Calculated properties

At the transition-state theory on rev-vdW-DF2//r2SCAN+rVV10 (no better than guessing on published processes) level, the initial uptake of HfCl4 after the inhibitor trimethoxy(propyl)silane (100 Pa; a full layer wherever it stays) on pair of bare W(110) and, as its reference, amorphous SiO2 with 4.1 OH/nm² (at 10 Pa precursor) (remark: this method missed its lab check on sticking probabilities; first steps on ideal surfaces, not a film's selectivity; one patch of a glass that a learned potential made; the slab has a lower form; this approach missed its lab check on selectivity) shows a log10 uptake rate on W(110) minus log10 uptake rate on SiO2 at 150 °C of 0.1.